{"formula": "uncovered (110) face of molybdenum", "case": "surface Mo atom (bonded to 10 Mo, and to C and O of the adsorbate; 0.1 Å above the adsorbate-free surface's top heavy atom; one of 6 alike) beside the adsorbed product of the step W(CO)5* → W(CO)4* + CO* (earlier: W(CO)6 dissociates at its bond to CO), adsorption density 0.89 nm⁻²", "xc": "r²SCAN ΔSCF on r²SCAN+rVV10 geometries", "remark": "its lab check passed, but had no case like this; the product may have lower forms", "BE(Mo 3d5/2) relative to the Fermi edge with single-line experimental calibration [eV]": 227.81, "Mo 3d5/2 relative binding energy (substrate line set to zero) [eV]": -0.09, "initial-state part of BE(Mo 3d5/2) − BE(substrate Mo 3d5/2) [eV]": 0.04, "Mo 3d5/2 XPS shift due to final-state effects, measured from the substrate's own peak [eV]": -0.13}